Computed values

HSE predicts that Ag1 Sn1 Y2 (space group P4/mmm) has a volume per atom of 25 A^3/atom.
GGA-PBEsol predicts that Ba3 Ga4 Si4 Sr1 (space group P-6m2) has a volume per atom of 25 A^3/atom.